According to HSE12s, an Al₃Pt₄Sc(112̄0) slab (space group No. 166) (10.7 Å film) (remark: doubtful: it includes the strain energy of another functional's geometry) has a surface energy per unit area of 1.6 J/m².

According to DFT (r2SCAN), an AgIr₃Sc₄(112̄0) slab (space group No. 166) (9.1 Å film) has a surface energy per unit area of 1.6 J/m².